Calculated properties

[PBEsol] CdIn4P4Se (R3m, no. 160) (remark: doubtful): orientation-averaged phonon thermal conductivity at 300 K = 12.74 W/m·K, lattice thermal conductivity κL along c at 300 K = 8.744 W/m·K
[r2SCAN+D3(BJ)] CuZnVO4 (Cmcm) (remark: doubtful): direction-averaged hole mass mh (harmonic mean) = 3.488 m_0